Computed values

cubic Laves phase CaRh2, neutral rhodium-on-calcium antisite (Rh_Ca), 24 atoms per supercell
functional: PBE
electronic density of states near the Fermi level (within about 0.4 eV): 1.144 states/eV per atom

delta′-niobium nitride, neutral niobium-site vacancy (V_Nb), 36 atoms per supercell
functional: r²SCAN+D3(BJ)-ATM
electronic density of states near the Fermi level (within about 0.4 eV): 0.235 states/eV per atom

ordered Nb0.25Ta0.75Si (space group Pmm2, No. 25)
functional: LDA (VWN)
electronic density of states near the Fermi level (within about 0.4 eV): 0.423 states/eV per atom

LiZn3 (space group P63/mmc, No. 194), silver-on-zinc substitution (Ag_Zn), x_Ag = 16.7%
functional: r²SCAN
electronic density of states near the Fermi level (within about 0.4 eV): 0.257 states/eV per atom

Cd2SnS2Se (space group I4mm, No. 107), aluminum-on-tin substitution (Al_Sn), substituted fraction x = 1/5
functional: r²SCAN
remark: doubtful: this method may have relaxed the cell to another structure than the given one
electronic density of states near the Fermi level (within about 0.4 eV): 0.071 states/eV per atom

FeCo3Ni4B4 (space group Amm2, No. 38)
functional: r²SCAN
electronic density of states near the Fermi level (within about 0.4 eV): 0.649 states/eV per atom
spin polarization near the Fermi level: -41.33 %
maximum site-projected spin moment: 2.782 μB
ΔH_mix relative to FeNiB (Fmmm) and CoNiB (Fmmm): -13.02 meV per atom

Hf2NbTi2C5 (space group R3m, No. 160), boron-on-carbon substitution (B_C) (site 2 of 5), x_B = 20%
functional: PBE
remark: doubtful
electronic density of states near the Fermi level (within about 0.4 eV): 0.273 states/eV per atom

ordered MoS0.25Se0.25Te1.5, sheet
functional: PBE
electronic density of states near the Fermi level (within about 0.4 eV): 0.350 states/eV per atom

Cd3S2Se (space group I4/mmm, No. 139), arsenic-on-sulfur substitution (As_S), x_As = 25%
functional: r²SCAN
electronic density of states near the Fermi level (within about 0.4 eV): 0.292 states/eV per atom

Hf2ZrTa3N6 (space group P3m1, No. 156), niobium-on-tantalum substitution (Nb_Ta) (site 3 of 3), x_Nb = 8.33%
functional: PBEsol
electronic density of states near the Fermi level (within about 0.4 eV): 0.298 states/eV per atom

SrCaIr2O6 (space group Amm2)
functional: LAK
electronic density of states near the Fermi level (within about 0.4 eV): 0.236 states/eV per atom
spin polarization near the Fermi level: -68.85 %
maximum site-projected spin moment: 0.652 μB

NiCo2S4 (nickel cobalt sulfide) (space group I41/amd, No. 141)
functional: r²SCAN
electronic density of states near the Fermi level (within about 0.4 eV): 0.526 states/eV per atom

Ge3Si3C (space group Cm), neutral Si vacancy (site 6 of 6), 28-atom cell
functional: GFN1-xTB (tight binding)
electronic density of states near the Fermi level (within about 0.4 eV): 0.297 states/eV per atom

PtSeS (space group P3m1, No. 156), neutral oxygen interstitial (O_i), 36 atoms per supercell
functional: rev-vdW-DF2
electronic density of states near the Fermi level (within about 0.4 eV): 0.202 states/eV per atom

rocksalt titanium nitride, boron-on-nitrogen substitution (B_N), substituted fraction x = 1/16
functional: r²SCAN
electronic density of states near the Fermi level (within about 0.4 eV): 0.397 states/eV per atom

ordered Hf2Zr0.5Ti0.5N2 (space group Pm, No. 6)
functional: PBE
electronic density of states near the Fermi level (within about 0.4 eV): 0.411 states/eV per atom
ΔH_mix relative to Hf2ZrN2 (P2/m) and Hf2TiN2 (P2/m): 12.13 meV per atom

PdNi3Si4 (space group Pm, No. 6), platinum-on-nickel substitution (Pt_Ni) (site 1 of 3), x_Pt = 16.7%
functional: MS2
electronic density of states near the Fermi level (within about 0.4 eV): 0.299 states/eV per atom

lacunar spinel GaNb4Se8, neutral gallium-on-niobium antisite (Ga_Nb), 26 atoms per supercell
functional: GFN1-xTB (tight binding)
electronic density of states near the Fermi level (within about 0.4 eV): 0.809 states/eV per atom

Zr2Ir (space group I4/mcm, No. 140), vanadium-on-zirconium substitution, substituted fraction x = 1/16
functional: PBE
electronic density of states near the Fermi level (within about 0.4 eV): 1.126 states/eV per atom

Li2GaPTe (space group P4/mmm, No. 123), germanium-on-phosphorus substitution (Ge_P), substituted fraction x = 1/5
functional: PW91
remark: doubtful
electronic density of states near the Fermi level (within about 0.4 eV): 0.238 states/eV per atom

TiGeSb (space group P4/nmm, No. 129), neutral antimony-site vacancy (V_Sb), 24 atoms per supercell
functional: PBEsol
electronic density of states near the Fermi level (within about 0.4 eV): 0.595 states/eV per atom

Li3N-type sodium nitride, oxygen-on-nitrogen substitution (O_N), x_O = 25%
functional: PBEsol
electronic density of states near the Fermi level (within about 0.4 eV): 0.126 states/eV per atom

HfTiN2 (space group P4/nmm), C substituting for N (next to 5 Hf and 1 Ti), 25% C
functional: r²SCAN
electronic density of states near the Fermi level (within about 0.4 eV): 0.339 states/eV per atom

AgCd2AlTe4 (space group Pmm2, No. 25), neutral aluminum self-interstitial (Al_i), 32 atoms per supercell
functional: PBE
electronic density of states near the Fermi level (within about 0.4 eV): 0.111 states/eV per atom

NbSn3S8 (space group P-3m1, No. 164)
functional: vdW-DF-C09
remark: doubtful
electronic density of states near the Fermi level (within about 0.4 eV): 0.306 states/eV per atom

CoNi2Cu3 (space group P3m1, No. 156), gallium-on-nickel substitution (Ga_Ni) (next to 6 Cu and 6 Ni), x_Ga = 12.5%
functional: PBEsol
electronic density of states near the Fermi level (within about 0.4 eV): 0.802 states/eV per atom
spin polarization near the Fermi level: -42.44 %
net spin magnetisation per cell: 8.247 μB
maximum site-projected spin moment: 1.588 μB

NiPd3SiGe3 (space group Pm, No. 6)
functional: optB86b-vdW
electronic density of states near the Fermi level (within about 0.4 eV): 0.293 states/eV per atom

ordered TiSi0.5Ge0.5 (space group Pmmm, No. 47), indium-on-germanium substitution (In_Ge), substituted fraction x = 1/8
functional: PBE
electronic density of states near the Fermi level (within about 0.4 eV): 0.640 states/eV per atom

TaCu (space group R-3m), neutral H interstitial, 32-atom cell
functional: AM05
electronic density of states near the Fermi level (within about 0.4 eV): 0.718 states/eV per atom

Ta3NiSi4 (space group Pm, No. 6), arsenic-on-silicon substitution (As_Si) (next to 2 Ni, 3 Si and 4 Ta), x_As = 25%
functional: r²SCAN
electronic density of states near the Fermi level (within about 0.4 eV): 0.424 states/eV per atom

GeSb2Te4 (space group R-3m), neutral Ge vacancy, 28-atom cell
functional: r²SCAN+SOC
electronic density of states near the Fermi level (within about 0.4 eV): 0.435 states/eV per atom

ordered Sn0.5Ge0.25Si0.25 (space group P3m1, No. 156), neutral tin-site vacancy (V_Sn) (next to 4 Sn), 32 atoms per supercell
functional: PBEsol
electronic density of states near the Fermi level (within about 0.4 eV): 0.263 states/eV per atom